double perovskite BYNO; r²SCAN with HSE06's edges; n-SBH for contact with Al(001) (r2SCAN, VBM and CBM from HSE06): 0.96 eV; Schottky barrier height for holes φBp against aluminum (001), calculated with r2SCAN and HSE06 band-edge positions: 3.54 eV
KY(CO3)2 in C2/c; r²SCAN with HSE06's edges; n-SBH for contact with Al(001) (r2SCAN, VBM and CBM from HSE06): 1.87 eV; Schottky barrier height for holes φBp against aluminum (001), calculated with r2SCAN and HSE06 band-edge positions: 4.32 eV